compound, space group, case, theory, result
orthorhombic LaRu2Ga3, "Cmcm, No. 63", -, r²SCAN, R(450 nm) 43 %; R(550 nm) 48 %; R(633 nm) 56 %; R(650 nm) 57 %
hexagonal Cu2Ge, "P-62m, No. 189", -, r²SCAN, ε_2^inter(0.5 eV) 97; ε_2^inter(0.75 eV) 62; ε_2^inter(1 eV) 39; ε_2^inter(1.25 eV) 24; ε_2^inter(1.5 eV) 19; ε_2^inter(2 eV) 18
rhombohedral Tl4Dy3TmS8, "R-3m, No. 166", -, r²SCAN+rVV10 shifted to the HSE06 gap, refractive index at 589 nm (E ⊥ c) 2.73; real part of the refractive index for E ∥ c at 589 nm 2.83
orthorhombic KCaZnF6, "Imma, No. 74", -, r²SCAN, electron mass parallel to the c-axis 3.0 mₑ; conduction-band effective mass along a 27 mₑ
monoclinic Na3Sr2RuO6, "C2/m, No. 12", -, r²SCAN, m_e* (DOS) 12 mₑ; 300 K effective density of conduction-band states N_C 9.9e+20 cm^-3; energy offset of the next same-spin conduction band 0.00 eV; effective mass (holes) 7.0 mₑ; valence-band density-of-states effective mass 8.9 mₑ; 300 K effective density of valence-band states N_V 6.6e+20 cm^-3
tetragonal Ti3AuZn2, "P4/mmm, No. 123", -, r²SCAN, spectral width of the indefinite-permittivity range 0.00 eV; average interband ε₂ between 800 and 2500 nm 29
Cs3La3CeS8, R-3m, -, r²SCAN+rVV10, mean atoms-in-molecules (AIM) basin volume for Cs 38.2 Å^3; mean atoms-in-molecules (AIM) basin volume for La 21.7 Å^3; mean atoms-in-molecules (AIM) basin volume for Ce 18.7 Å^3; mean atoms-in-molecules (AIM) basin volume for S 35.3 Å^3
cubic BaPt3Ge3, "Pm-3n, No. 223", -, r²SCAN, mean atoms-in-molecules (AIM) basin volume for Ba 28.2 Å^3; mean atoms-in-molecules (AIM) basin volume for Pt 27.4 Å^3; mean atoms-in-molecules (AIM) basin volume for Ge 17.3 Å^3
monoclinic MnCu6Zn2, "C2/m, No. 12", -, r²SCAN, formation energy -0.06 eV atom⁻¹
Ca2PdAl7, P-4m2, -, r²SCAN, "L* value 82; CIELAB a* (+ red, − green) 0.00; b* -2; chroma in the CIE L*a*b* colour space 2"
tetragonal ScZrRuCu, "P4mm, No. 99", -, r²SCAN, formation energy -0.45 eV atom⁻¹
orthorhombic HfFe5B2, "Immm, No. 71", -, HSE06, theoretical bandgap energy 0.00 eV
triclinic Pd2Au3Bi2, "P-1, No. 2", -, r²SCAN, 4d orbital population per Pd atom (occupied states) 9.4; E_F-referenced center of mass of the occupied Pd 4d partial DOS -2.69 eV; 5d orbital population per Au atom (occupied states) 9.7; E_F-referenced center of mass of the occupied Au 5d partial DOS -4.37 eV; 6s orbital population per Bi atom (occupied states) 1.9; E_F-referenced center of mass of the occupied Bi 6s partial DOS -10.99 eV
monoclinic Ca2PbHfO6, "P21/c, No. 14", -, r²SCAN, first-neighbor distance r(Hf–O) 2.07 angstrom; first-neighbor distance r(Pb–O) 2.16 angstrom; first-neighbor distance r(Ca–O) 2.32 angstrom
Sr2AlTe4, P21/m, -, r²SCAN+rVV10, mean atomic volume 33.3 Å3/atom
tetragonal Ba2In3Ga4Sn, "P-4m2, No. 115", 119Sn Mössbauer spectrum, r²SCAN, Sn isomer shift δ (vs. CaSnO3 or SnO2) 2.37 mm/s; Sn quadrupole splitting 1.24 mm/s; electric field gradient (EFG) V_zz at tin nuclei -15.0 ×10²¹ V/m²; η_Q(Sn) 0.00